DFT results

The reaction O-H* + MoCl5 → O-MoCl4* + HCl at a full inhibitor layer of benzenethiol (bound by PhSH + OH* → C6H5S* + H2O; 2.7 per nm²), less one molecule per cell, on a-Al₂O₃ slab with 7.2 surface OH per nm² (1.11 nm² cell) was studied in HSE06-D3(BJ)//r2SCAN+rVV10 (remark: not checked against measurements; one patch of a glass that a learned potential made; the slab has a lower form), where its reaction energy from the separated reactants to the adsorbed products equals -0.93 eV and its reaction energy between isolated reactants and isolated products equals -0.78 eV.
Within optB88-vdW//r2SCAN+rVV10, the reaction N-H* + SiMe3(NMe2) → N-SiMe3* + HNMe2 (SiMe3(NMe2) = (dimethylamino)trimethylsilane) on a-Si₃N₄ slab terminated by NH₂ (4.3 nm⁻²) and NH (4.3 nm⁻²) (1.16 nm² cell) (remark: not checked against measurements; its edge-sharing tetrahedra may be unusually reactive; one patch of a glass that a learned potential made; the slab has a lower form) is found to have a reaction energy from the separated reactants to the adsorbed products of -1.01 eV, a reaction energy between isolated reactants and isolated products of -0.43 eV and an E_des of the gaseous product of 0.59 eV.
the reaction N2H4* → 2 NH2* on Ru(0001) precovered with 1.9 acac per nm² (1.59 nm² cell, acac: acetylacetonate) was studied in optB88-vdW//rev-vdW-DF2 (remark: not checked against measurements), where its reaction energy with each species adsorbed separately equals -1.06 eV.
Within optB88-vdW//r2SCAN+rVV10, the reaction Ru(EtCp)(dmpd) → C14H19Ru* + H* (by C-H scission; Ru(EtCp)(dmpd) = (2,4-dimethylpentadienyl)(ethylcyclopentadienyl)ruthenium) on Cu₂O(100) with 5.6 bridging OH per 100 Å² (model for the native oxide on copper) (1.43 nm² cell) (remark: not checked against measurements) is found to have a reaction energy from the separated reactants to the adsorbed products of 0.03 eV.
Within optB88-vdW//r2SCAN+rVV10, the reaction O-H* + Ru(EtCp)2 → O-Ru(EtCp)* + EtCpH (Ru(EtCp)2 = bis(ethylcyclopentadienyl)ruthenium) at a full inhibitor layer of trimethoxy(propyl)silane (bound by Si(nPr)(OMe)3 + H* → SiC5H13O2* + CH4O; 1.8 per nm²) on H/O/TiN(111) with a full O layer on the next-layer N sites and an H:O ratio of 1:3, H sitting on O (1.62 nm² cell) (remark: not checked against measurements) is found to have a reaction energy between isolated reactants and isolated products of 1.51 eV.
Within r2SCAN+rVV10//rev-vdW-DF2, the reaction CH3* → CH2* + H* on Al/Ni-terminated NiAl(110) (remark: not checked against measurements) is found to have a reaction energy with each species adsorbed separately of 0.36 eV.
The reaction [C5H7O2]* + MoCl5 → Cl* + [C5H7O2]MoCl4* at a full inhibitor layer of acetylacetone (enol) (bound by Hacac + OH* → C5H7O2* + H2O; 3.1 per nm²) on a-Ta₂O₅ slab with 4.7 surface OH per nm² (1.27 nm² cell) was studied in HSE06-D3(BJ)//r2SCAN+rVV10 (remark: not checked against measurements; in the adsorbed product the ligand only bridges to the surface; one patch of a glass that a learned potential made; the slab has a lower form), where its reaction energy from the separated reactants to the adsorbed products equals -0.65 eV.
the elementary step SiCl₃N(CH₃)₂* + * → SiCl₂N(CH₃)₂* + Cl* on CoSi₂(111) with Si termination was studied in optB88-vdW//rev-vdW-DF2 (remark: not checked against measurements), where its reaction energy with each species adsorbed separately equals -0.91 eV.
SiHCl₂* dissociation to SiHCl* + Cl* at the (211) surface of rhodium was studied in RPBE//rev-vdW-DF2 (remark: not checked against measurements), where its reaction energy with each species adsorbed separately equals -0.78 eV.
Within RPBE//r2SCAN+rVV10, the etch step F2(g) → 2 F (near the surface, with no covalent bond to it), with none of the surface's bonds parted, where F isn't free, but shares its unpaired electron with O, 2.0 Å away (the first reaction of F2 near the Si-O back bond of (*O)SiF3; once the site has reacted with 2 HF) on α-cristobalite SiO₂(101) with an F coverage of 4.9 nm⁻² (1.63 nm² cell) (remark: not checked against measurements; its electronic state is in doubt) is found to have an energy of the product relative to the separated reactants of 1.32 eV.
Within optB88-vdW//r2SCAN+rVV10, the reaction Hf(MeCp)2Me(OMe) → Hf(MeCp)2(OMe)* + Me* (Hf(MeCp)2Me(OMe) = methoxo(methyl)bis(methylcyclopentadienyl)hafnium) on hydroxylated monoclinic ZrO₂(1̄11) with 4.5 bridging OH nm⁻² (1.33 nm² cell) (remark: not checked against measurements) is found to have a reaction energy from the separated reactants to the adsorbed products of -1.46 eV.
Within r2SCAN+rVV10, the reaction MoCl3* → MoCl2* + Cl* (further dissociation; following MoCl5 → MoCl4* + Cl* and then MoCl4* → MoCl3* + Cl*; the grafted Mo is bonded to four Cu of the surface) on bare Cu(111) (0.88 nm² cell) (remark: not checked against measurements) is found to have a reaction energy ΔE of 0.14 eV and a reaction energy for forming the product at the most favourable site found of 0.03 eV.
The reaction hexyne → C6H9* + H* (by C-H scission; hexyne = 3-hexyne) on Co (0001), bare (0.84 nm² cell) was studied in rev-vdW-DF2//r2SCAN+rVV10 (remark: not checked against measurements), where its reaction energy with the products still adsorbed and the surface annealed, referenced to the separated reactants equals -2.77 eV.
the elementary step CH₃CH₂CH₂CH₃* + * → CH₃CH₂CH₂CH₂* + H* on RuAl(100) with Al termination was studied in r2SCAN+rVV10//rev-vdW-DF2 (remark: not checked against measurements), where its reaction energy with each species adsorbed separately equals 0.33 eV.
Within rev-vdW-DF2, the reaction RhF4* → RhF3* + F* on Al/Rh-terminated RhAl(110) (remark: this method puts whole depositions too far uphill) is found to have a reaction energy with each species adsorbed separately of 0.51 eV.
Within HSE06-D3(BJ)//r2SCAN+rVV10 with a ωB97M-V cluster correction, the reaction H* + H* → H2(g) (recombinative desorption) at the two atoms of one dimer (Si-H and Si-H) on H-covered Si(001)-2×1, strained by +1.5% in its plane (2.44 nm² cell) (remark: not checked against measurements) is found to have a reaction energy with products at infinite separation of 2.30 eV, a ΔE(ads. products), pre-desorption reaction energy of 2.23 eV and a desorption energy of the gas-phase product of 0.07 eV.
Within optB88-vdW//rev-vdW-DF2, the AlO(a) → Al(a) + O(a) dissociation step on the Mo(321) facet (remark: this method puts whole depositions too far uphill) is found to have a reaction energy with each species adsorbed separately of 0.18 eV.
Within optB88-vdW//rev-vdW-DF2, the reaction CH₃NH* → CH₃* + NH* on Ni-terminated δ-Ni₂Si(100) (axes b < a < c) (remark: not checked against measurements) is found to have a reaction energy with each species adsorbed separately of 0.32 eV.
Within r2SCAN on r2SCAN+rVV10 geometries, the reaction Si-C + HCl → Si-Cl + H-C of one molecule with one Si-C bond in organosilicate glass (SiCOH) with 25% of the bridging O atoms replaced by CH₂ (Si₃₂C₁₆O₄₈H₃₂ supercell) (lowest found in a search over such bonds) (remark: the same calculation in r2SCAN+rVV10 missed its lab check on reaction energies; the glass is a bond-switching model) is found to have an energy of reaction from the separated gas molecule and glass, negative when energetically favored of -0.85 eV.
the reaction Ir(C2H4)2(Cp)* → Ir(cyclo[CCHCHCHCH])(C2H4)2* + H* on Si-terminated IrSi(011) (axes b < a < c) was studied in optB88-vdW//rev-vdW-DF2 (remark: this method puts whole depositions too far uphill; an adsorbed state has a lower form, perhaps behind a barrier), where its reaction energy with each species adsorbed separately equals -1.28 eV.
the surface reaction CH₃CH_ads → CH₃_ads + CH_ads on tetragonal WSi₂(112), Si termination was studied in rev-vdW-DF2 (remark: not checked against measurements; the surface itself rearranges), where its reaction energy with each species adsorbed separately equals -0.79 eV.
Within rev-vdW-DF2, the reaction [CH3][N]1[SiH]2[N]([CH3])[C]12[CH3]* → cyclo[C(CH3)N(CH3)SiHN(CH3)]* on Ir(111) (remark: not checked against measurements; a pose with a barely broken bond is lower) is found to have a reaction energy with each species adsorbed separately of -0.64 eV.
the reaction MoCl₅* + SiI₃* → MoCl₄* + SiClI₃* on the Si-terminated Mo₃Si(110) surface was studied in optB88-vdW//rev-vdW-DF2 (remark: this method puts whole depositions too far uphill), where its reaction energy with each species adsorbed separately equals -0.22 eV.
Within optB88-vdW//rev-vdW-DF2, the fragmentation (CH₃)₃CNH₂(a) → CH₃C(CH₃)CH₃(a) + NH₂(a) on (101̄1)-oriented ε-TaN with nitrogen termination (remark: not checked against measurements) is found to have a reaction energy with each species adsorbed separately of -1.01 eV.
Within optB88-vdW//rev-vdW-DF2, the conversion of adsorbed Mo(NH)F₅ to adsorbed Mo(HF)NF₄ on Mo/N-terminated β-Mo₂N(001) (remark: this method puts whole depositions too far uphill) is found to have a reaction energy with each species adsorbed separately of 0.77 eV.
Within RPBE//rev-vdW-DF2, cyclo[CH(SiH)CHCHCHCH]* → Cp(ads) + SiH* on the Co/Si-terminated (100) surface of CoSi (remark: not checked against measurements) is found to have a reaction energy with each species adsorbed separately of 0.18 eV.
the reaction CHC* → CH* + C* on Al/Sc-terminated Al3Sc(111) precovered with 13.8 N per nm² (1.16 nm² cell) was studied in rev-vdW-DF2 (remark: not checked against measurements; the surface itself rearranges; the layer rearranges into a lower form than its reference; the layer rearranges into a higher form than its reference, and a lower one may exist; an adsorbed state may be short-lived; an adsorbed atom has sunk below the surface; the layer has a lower arrangement that the search missed; the layer is metastable), where its reaction energy with each species adsorbed separately equals 0.54 eV.
The reaction As (adatom) + P (top layer) → As (top layer) + P (adatom) (an adatom's exchange into the top layer) on clean (110) face of InP (1.47 nm² cell) was studied in HSE06-D3(BJ)//r2SCAN+rVV10 (remark: not checked against measurements), where its reaction energy ΔE equals 0.33 eV and its reaction energy for forming the product at the most favourable site found equals -0.02 eV.
Within HSE06-D3(BJ)//r2SCAN+rVV10, the reaction BCl3 → BCl2* + Cl* on amorphous HfO2 with 6.7 OH per nm² (1.19 nm² cell) (remark: not checked against measurements; one patch of a glass that a learned potential made; other bonds change too) is found to have a reaction energy from the separated reactants to the adsorbed products of -2.28 eV.
the elementary step SiH₃Cl* → SiH₂Cl* + H* on the Si termination of tetragonal MoSi₂(112) at 12.1 nm⁻² O precoverage (1.24 nm² cell) was studied in r2SCAN+rVV10//rev-vdW-DF2 (remark: not checked against measurements; the surface itself rearranges; the layer has a lower arrangement that the search missed; may include a further rebuilding of the surface), where its reaction energy with each species adsorbed separately equals -0.34 eV.
HCHO* dissociation to HCO* + H* at the (110) surface of tungsten was studied in optB88-vdW//rev-vdW-DF2 (remark: not checked against measurements), where its reaction energy with each species adsorbed separately equals -0.57 eV.
Within r2SCAN on r2SCAN+rVV10 geometries, the reaction La-O + HF → La-F + H-O of one molecule with one La-O bond in amorphous La2Si2O7 (at one 2.38 Å bond picked for a low transition state, with the attacked La bonded to 6 O, and the leaving O to 1 Si and 2 La at angles of 105° and 138° to the bond) (remark: the same calculation in r2SCAN+rVV10 missed its lab check on reaction energies; a learned potential made the glass; other bonds change too; the search is unsure in glasses with a metal; the molecule falls apart with no barrier; the attacked bond doesn't fully break) is found to have an energy of reaction from the separated gas molecule and glass, negative when energetically favored of -1.69 eV.